tondiite Cl2Cu3H6MgO6; r²SCAN+rVV10; formation energy: -1.23 eV per atom
monoclinic Ba2O10P2U (C2/m, #12); r2SCAN; formation energy: -3.10 eV per atom
triclinic AuBrI2 (P-1, #2); r²SCAN+D4; formation energy: -0.10 eV per atom
ZnAl2SiP4 (Pc); r2SCAN; formation energy: -0.56 eV per atom
MnFeCo (P4/nmm); r2SCAN; formation energy: 0.00 eV per atom
monoclinic AuLi2P (C2/c, #15); HSEsol; formation energy: -0.62 eV per atom
trigonal GePb2Te3 (P3m1, #156); r²SCAN+rVV10; formation energy: -0.31 eV per atom
hexagonal BCaGePt3 (P6/mmm, #191), ISPIN = 1; r2SCAN; formation energy: -0.69 eV per atom
tetragonal IScSe (P4/nmm, #129); r²SCAN+rVV10; formation energy: -1.58 eV per atom
trigonal Lu2O6Te (P321, #150); r²SCAN+rVV10; formation energy: -2.81 eV per atom
Co4ZnSi3 (R3); r2SCAN; formation energy: -0.34 eV per atom
monoclinic Lu2O7Si2 (C2/m, #12); r2SCAN; formation energy: -3.47 eV per atom
CeNi5SnSi2 (Cmcm); r2SCAN; formation energy: -0.56 eV per atom
tetragonal AlHMnNi6 (P4mm, #99); r2SCAN; formation energy: -0.28 eV per atom
C2H11P2O2N (P1); r²SCAN+D4; formation energy: -0.45 eV per atom
cubic CsLiPb2 (Fd-3m, #227); PBE; formation energy: -0.24 eV per atom
tetragonal CuF5Na2 (P4/m, #83); r2SCAN; formation energy: -2.31 eV per atom
tetragonal Fe2P2Pa (I4/mmm, #139); r2SCAN; formation energy: -0.80 eV per atom
orthorhombic Bi2Sr3Te3 (Pmn21, #31); r²SCAN+rVV10; formation energy: -1.48 eV per atom
monoclinic Ho2MgO4 (C2/m, #12); r2SCAN; formation energy: -3.52 eV per atom
hexagonal F6HfK2 (P-62m, #189); r2SCAN; formation energy: -3.69 eV per atom
tetragonal Cu3Hf4Os (P4/mmm, #123); PBE; formation energy: -0.26 eV per atom
cubic Hf3In (Pm-3n, #223); r2SCAN; formation energy: -0.15 eV per atom
tetragonal Ga5Rh4Ru (P4/m, #83); r2SCAN; formation energy: -0.69 eV per atom